DFT results

- Ca4Pt [No. 141]: DFT (r2SCAN) volume 34.6 Å³/atom
- LaFe2Al9 [P6/mmm]: DFT (r2SCAN) volume 17.3 Å³/atom